DFT results

| Formula | Functional | Remark | Rate constant k(25 °C) per path for descent of the step by hopping [s⁻¹] | Rate constant k(100 °C) per path for descent of the step by hopping [s⁻¹] | Rate constant k(250 °C) per path for descent of the step by hopping [s⁻¹] | Rate constant k(400 °C) per path for descent of the step by hopping [s⁻¹] |
|---|---|---|---|---|---|---|
| a single Nb adatom at a B step (with a triangular microfacet) of Pt(111) | transition-state theory on PBEsol | the same calculation in r2SCAN+rVV10 missed its lab check on barriers; the adatom is metastable, as it's lower once it enters or rearranges the surface | 0.0045 | 4.4 | 11000 | 880000 |
| a single Al adatom at an A step (with a square microfacet), with W in every second site of its edge, of Al(111) | transition-state theory on PBEsol | the same calculation in r2SCAN+rVV10 missed its lab check on barriers; the adatom is metastable, as it's lower once it enters or rearranges the surface; probably depends on the cell's size; the added element's arrangement is assumed; only a scale, as the barrier is under 3 kT | 2.8e+12 | 2.8e+12 | 3e+12 | 3e+12 |